[PET-OMat-S (machine-learned potential)] Ti2CoRuGe2 (Pmc21) (remark: without LO-TO splitting): highest optical phonon frequency at Γ = 309 cm^-1
[SOGGA] Y6NbO12 (R-3): near-Fermi-level density of states (DOS, window half-width ≈ 0.4 eV) = 0.582 states/eV per atom
[GGA-PBEsol] SrMoW5S8 (P1): near-Fermi-level density of states (DOS, window half-width ≈ 0.4 eV) = 0.518 states/eV per atom
[GGA-PBEsol] ScCrIr6 (P4/mmm), on the lattice of TiCrIr6: near-Fermi-level density of states (DOS, window half-width ≈ 0.2 eV) = 0.640 states/eV per atom
[GGA-PBEsol] CuAu-I-type MnRh, on the lattice of VRh: net magnetization = 1.4 μB/atom
[GGA-PBEsol] GaGeBi2 (Fm-3m) (remark: doubtful): near-Fermi-level density of states (DOS, window half-width ≈ 0.2 eV) = 0.601 states/eV per atom, average Fermi velocity = 9.837 10⁵ m/s
[r²SCAN] Pb3CdSe4 (P4/mmm), -1% biaxial strain in the (100) plane (remark: doubtful: the gap is so narrow that the bands may be crossed or inverted): theoretical lowest direct band-gap energy E_dir = 0.518 eV
[LDA] Cu2PbSeS2 (Cc), on the lattice of Cu2GeSeS2: near-Fermi-level density of states (DOS, window half-width ≈ 0.4 eV) = 0.398 states/eV per atom